{"formula": "fluorotribromomethane", "sg": "Pnma", "xc": "PBEsol+D3(BJ)", "ΔEf [eV atom⁻¹]": -0.61}